DFT results

| Compound | Symmetry | System | Theory | Remark | Result | lab value |
|---|---|---|---|---|---|---|
| Fe4Pt5Ni4 | I4/m | (101) surface, 10.3 Å film | DFT-r2SCAN | - | work function 4.7 eV | - |
| Cd4HgS4Te | Cm | - | DFT-PBEsol | - | shear modulus (Hill average) 16.33 GPa; Young's modulus (Hill average) 44.65 GPa; Poisson's ratio (Hill average) 0.367; longitudinal speed of sound in a polycrystal 3.694 km/s; transverse speed of sound in a polycrystal 1.694 km/s; elastic Debye temperature 190.8 K | - |
| hafnium niobium cobalt silicide HfNbCoSi2 | C2/m | - | PET-OMat-S (machine-learned potential) | - | volume 15 Å³ per atom | - |
| Sr-Ag-In compound Sr5Ag2In | Fmmm | Ba incorporated on the Sr sublattice (9-fold site), 1 in every 20 substituted | DFT-PBEsol | - | density of states within about 0.4 eV of the Fermi level 0.817 states/eV per atom | - |
| Pt5S5Se3Te2 | P3m1 | neutral Se antisite on the Te site (site 2 of 2), 45-atom simulation cell | rVV10 | - | density of states within about 0.4 eV of the Fermi level 0.304 states/eV per atom | - |
| ScTi2N2 | Immm | (010) surface, 4.1 Å film | DFT-HSE06 | - | calculated band gap 0.0 eV | - |
| Cr-Pt-In compound CrPt6In | P4/mmm | Pb incorporated on the In sublattice, 1 in every 4 substituted | DFT-PBEsol | - | density of states within about 0.4 eV of the Fermi level 0.926 states/eV per atom; spin polarisation near the Fermi level 45.37 %; net spin moment of the cell 9.783 μB; largest spin moment on one atom 2.518 μB | - |
| Ca4GeS5 (100) | I4 | 17.7 Å thick film | DFT-HSE06 | - | calculated band gap 3.0 eV | - |
| Eu2PBr (11-20) | R-3m | 8.4 Å thick film | DFT-r2SCAN | doubtful | density of states within about 0.2 eV of the Fermi level 1.850 states/eV per atom | - |
| Cu-Zn compound Cu6Zn | R-3 | - | DFT-PBEsol | - | lowest optical phonon at the zone centre (negative if imaginary) 140.5 cm⁻¹ | - |
| barium cobalt rhodium germanide BaCoRhGe2 | I-4m2 | - | DFT-r2SCAN | - | energy of formation -0.6 eV per atom | - |
| Ti4Fe2Ir4Pd2ZnGa3 | Fmm2 | - | HISS | doubtful: it includes the strain energy of another functional's geometry | energy of mixing from Ti2FeIr2PdZn2 and Ti2FeIr2PdGa2 in the P-4m2 structure -98.44 meV/atom | - |
| magnesium zirconium nitride MgZr3N | Pmmm | As incorporated on the N sublattice, 1 in every 6 substituted | MS0 | doubtful: it includes the strain energy of another functional's geometry | substitution energy 3.5 eV | - |
| LaSc5Zn4 | - | (101) film, about 10 Å thick (on the ordered crystal's own axes), with Zr for the outermost Sc | DFT-r2SCAN | - | density of states within about 0.2 eV of the Fermi level 1.058 states/eV per atom | - |
| Pb6Te3Se2S | Pmm2 | - | PET-OMat-S (machine-learned potential) | doubtful: the cell and its end members may not have kept one structure | energy of mixing from Pb2TeSe and Pb2TeS in the Pmmm structure 2.399 meV/atom | - |
| Fe-Ga compound Fe6Ga | R-3m | (0001) slab, 17.1 Å thick film | r²SCAN+rVV10 | - | density of states within about 0.2 eV of the Fermi level 0.509 states/eV per atom; largest spin moment on one atom 3.221 μB | - |
| Y-Ni compound Y2Ni3 | Cmce | - | DFT-PBEsol | - | volume 17 Å³ per atom | - |
| PtNi2Cu5 | Pbam | - | r²SCAN+SOC | - | density of states within about 0.4 eV of the Fermi level 0.743 states/eV per atom | - |
| Mg-Ti compound MgTi5 | P-6m2 | (11-20) slab, 7.3 Å thick film | PET-OMat-S (machine-learned potential) | - | surface energy 1.6 J/m² | - |
| L21 MnCu2Al | - | Si incorporated on the Al sublattice, dopant: Si, 12.5% | r²SCAN+rVV10 | - | density of states within about 0.4 eV of the Fermi level 0.304 states/eV per atom; spin polarisation near the Fermi level -9.95 %; net spin moment of the cell 30.09 μB; largest spin moment on one atom 3.830 μB | - |
| Al2SbP | I-42d | - | HSE12s | - | calculated band gap 1.3 eV | - |
| Rh-Ni compound Rh4Ni | I4/m | (101) slab, 9.4 Å thick film | HSEsol | - | calculated band gap 0.0 eV | - |
| stannite-type Cu2CdGeTe4 | - | Re incorporated on the Cd sublattice, 1 in every 4 substituted | r²SCAN+D3(BJ)-ATM | doubtful | largest spin moment on one atom 0.462 μB | - |
| strontium tantalum titanium oxide Sr4TaTi3O12 | Im-3m | neutral Ti antisite on the Sr site, 40-atom simulation cell | GAM | - | density of states within about 0.4 eV of the Fermi level 0.423 states/eV per atom | - |
| Mn3Al3Si2Ge | Fmm2 | - | SevenNet-0 (machine-learned potential) | - | volume 13 Å³ per atom | - |
| Sn4PtS8Se2 | Cm | sheet, 1 layer | r²SCAN+D3(BJ)-ATM | - | energy of formation -0.5 eV per atom | - |
| hexagonal cesium vanadium trichloride | P63/mmc | - | DFT-HSE06 | not the ground state | lattice constant a 7.361 Å; lattice constant c 6.263 Å; density 3.280 g/cm³; mean distance to the nearest neighbour 2.737 Å; shortest distance between two atoms 2.501 Å | a = 7.228, c = 6.03 Å (CsNiCl3 type) |
| Ta-Nb compound Ta6Nb | - | (100) surface slab, thickness ≈ 10 Å, indexed as {210} in the underlying cubic cell, Hf substituted for the outermost Ta | DFT-HSE06 | - | density of states within about 0.2 eV of the Fermi level 1.129 states/eV per atom | - |
| Ni-Au-Al compound Ni4AuAl3 | P4/mmm | In incorporated on the Al sublattice (site 1 of 3), 1 in every 12 substituted | DFT (LDA) | doubtful: it includes the strain energy of another functional's geometry | substitution energy 1.9 eV | - |
| cesium copper arsenide Cs2CuAs | Cmcm | - | SCAN | - | hole mass (harmonic mean over directions) 1.152 m_e | - |
| Mo-Al compound MoAl5 | P6322 | Sn incorporated on the Mo sublattice, 1 in every 8 substituted | SG4 | - | density of states within about 0.4 eV of the Fermi level 0.319 states/eV per atom | - |
| cadmium zinc sulfide CdZnS2 | - | (110) surface slab, ~10 Å slab cut parallel to the {21-30} planes of the hexagonal parent structure | DFT-HSE06 | - | calculated smallest direct gap 2.802 eV | - |